## NbW5Mo4 [P4/mmm, no. 123]
EV93 results
remark: doubtful
mean density of states in a window of roughly ±0.2 eV centred on EF: 0.555 states/eV per atom

## CrCo3S4 [P-43m]
PET-OMat-S (machine-learned potential) results
volume per atom: 17.0 Å3/atom

## Zr4CoNi [I422], neutral Co-on-Ni antisite, 24-atom cell
DFT-r2SCAN results
mean density of states in a window of roughly ±0.4 eV centred on EF: 1.141 states/eV per atom

## PtInF6 [P-1, no. 2], V_Pt^{0} center, 32-atom cell, from the pure elements
DFT-r2SCAN results
remark: doubtful
formation energy: -0.26 eV

## MoRu7 [P-6m2, no. 187]
DFT-PBEsol results
lowest zone-centre optic mode frequency (negative when imaginary): 66.08 1/cm

## Sn3PtS8 [P-3m1, no. 164]
rVV10 results
remark: doubtful
average electron effective mass: 0.91 mₑ

## MgTa2N4 [Cmcm], neutral H interstitial, 42-atom cell, from the pure elements
DFT-r2SCAN results
formation energy: 0.12 eV

## NbMo2 [Fd-3m]
OFR2 results
mean density of states in a window of roughly ±0.4 eV centred on EF: 1.058 states/eV per atom

## Cd5SSe4 [I-4, no. 82]
DFT-r2SCAN results
average electron effective mass: 0.10 mₑ

## Ca2Pd9Bi [P4/mmm, no. 123]
HISS results
mean density of states in a window of roughly ±0.4 eV centred on EF: 0.279 states/eV per atom

## CrIr3 [Pm-3m, no. 221], Ta_Ir center, 1 in 24
DFT-r2SCAN results
unit cell dimension a: 3.820 Å
doped-site bond distance d_avg, averaged over the 12 nearest neighbours: 2.729 Å
ΔV_atom/V_atom: 1.064 %

## RuRh2Pd [R-3m]
DFT-r2SCAN results
mean density of states in a window of roughly ±0.2 eV centred on EF: 0.979 states/eV per atom
mean carrier speed at the Fermi energy: 5.232 10⁵ m/s